Computed values

| Crystal | System | Theory | Remark | Result |
|---|---|---|---|---|
| bare Ge(100), with buckled dimers (p(2×2)) | Ge atom (in GeH3; bonded to 3 H, and to Ge of the surface) of reacted GeH4 (split into GeH3 (on Ge) and H (on Ge)), coverage 0.78 per nm² | PBEsol ΔSCF on r2SCAN+rVV10 geometries | not checked against measurements; a 3p hole stands in for the 3d one; other products may be lower | germanium 3d5/2 core-electron binding energy shift (ΔCEBE) from Ge bonded to 4 H in gaseous GeH4 -2.11 eV |
| the gas-phase ion-pair formation e⁻ + BCl(PH3) → B(PH3)⁺ + Cl⁻ + e⁻ | - | B2GP-PLYP-D3(BJ)//ωB97X-D3(BJ) | not checked against measurements; a ground state's spin is unsure; the neutral has a lower form | thermodynamic energy threshold E_thr at 0 K 8.05 eV |
| reaction Ru(tmm)(CO)3* → Ru(tmm)(CO)2* + CO* on Ru(0001) | tmm: trimethylenemethane | optB88-vdW//rev-vdW-DF2 | this method puts whole depositions too far uphill | energy change of the surface reaction, each species adsorbed on its own -0.86 eV |
| m-zirconium oxide | La substitutional on Zr (La_Zr), charge +1, spin 1, about C1 symmetry, nucleus: O with 1 O at 2.11 Å and 4 Zr at 2.22 to 2.45 Å, 2.11 Å from the atom with the most spin | DD-PBE0 on HSE06 geometries | a lower, rearranged state exists | ¹⁷O A_iso -34.0 MHz; ¹⁷O anisotropic hfi parameter (A∥ − a)/2 -35.9 MHz; e²qQ/h for ¹⁷O -7.09 MHz; site spin magnetisation (Voronoi-cell integration) 0.445 electrons |